Simulation summary

WC predicts that Ba2PbSrO4 [P4/mmm] (remark: doubtful: it includes the strain energy of another functional's geometry) has an energy of mixing from Ba3SrO4 and Pb3SrO4 in the Pm-3m structure of -17.20 meV/atom.